| compound | symmetry | case | functional | remark | substitution energy [eV] |
|---|---|---|---|---|---|
| K3YB2O6 | Pnnm | Cl substituting for O (site 2 of 2), 1 in 24 | SevenNet-0 (machine-learned potential) | - | 2.40 |
| MoSi2-type Ti2Pd | I4/mmm | Ru_Ti, 1 in 18 | r²SCAN | - | 0.39 |
| MgCdSe2 | Pmc21 | In_Cd, 1 in 8 | HSE06 | doubtful: it includes the strain energy of another functional's geometry | 1.34 |
| M-type GdTaO4 | - | Ti_Ta, 1 in 4 | PBEsol | - | 2.14 |